crystal  space group  system  functional  work function φ [eV]
InSc₂Se(101̄0) surface  P6₃/mmc, #194  outermost layer In (out of Sc₂In), subsurface 2 Sc (out of Sc₂In) and 2 Se  r2SCAN meta-GGA  3.3